Simulation summary

DFT (LDA) gives cubic molybdenum (space group No. 229) a density of states within about 0.2 eV of the Fermi level of 0.615 states/eV per atom and a mean Fermi velocity of 8.198 10⁵ m/s. DFT (LDA) gives the (010) surface plane of orthorhombic Ge2TiZr (space group No. 38) (thickness t = 3.9 Å) a density of states within about 0.2 eV of the Fermi level of 1.142 states/eV per atom. rev-vdW-DF2 predicts that AgSb2AlSe5 (space group P3m1) has a density of states within about 0.2 eV of the Fermi level of 0.157 states/eV per atom. DFT-PBEsol predicts that the (10-10) surface plane of rhombohedral BiLi5 (space group No. 155) (thickness t = 7.6 Å) has a density of states within about 0.2 eV of the Fermi level of 0.326 states/eV per atom. AM05 gives the (100) surface plane of alpha-tungsten diphosphide (thickness t = 11.1 Å) a density of states within about 0.2 eV of the Fermi level of 0.419 states/eV per atom. DFT-PBE gives tetragonal Al2CoNi (space group No. 123) a density of states within about 0.2 eV of the Fermi level of 0.547 states/eV per atom and a mean Fermi velocity of 3.891 10⁵ m/s. PBE+D3(BJ) gives monoclinic SnTe4Zr (space group No. 10) a density of states within about 0.2 eV of the Fermi level of 0.468 states/eV per atom. DFT-PBE gives the (001) surface of AuZr2 (space group I4/mmm) (22.8 Å film) a density of states within about 0.2 eV of the Fermi level of 0.847 states/eV per atom. WC gives a thin film exposing the (111) face of In3Y (ca. 10 Å thick) (remark: doubtful) a density of states within about 0.2 eV of the Fermi level of 0.471 states/eV per atom. DFT-PBE gives tetragonal Cu2Zn (space group No. 139) a density of states within about 0.2 eV of the Fermi level of 0.297 states/eV per atom. DFT-PBE predicts that a thin film exposing the (010) face of CoFe (~8 Å slab cut parallel to {110} of the cubic parent structure, with Mn occupying the outermost Fe sites) has a density of states within about 0.2 eV of the Fermi level of 0.898 states/eV per atom, a spin polarisation near the Fermi level of -34.89 % and a largest spin moment on one atom of 3.375 μB. optB86b-vdW predicts that the (111) surface plane of L12 TiZn3 (thickness t = 11.1 Å) has a density of states within about 0.2 eV of the Fermi level of 0.837 states/eV per atom.